Calculations on wurtzite Al0.67Sc0.33N with La on 16.7% of the cation sites ((0001) film at -1% biaxial strain, one quasi-random Al24Sc16La8N48 cell) with DFT-LDA (remark: not checked against measurements) yield an open-circuit longitudinal sound velocity along the c axis of 7.22 km/s.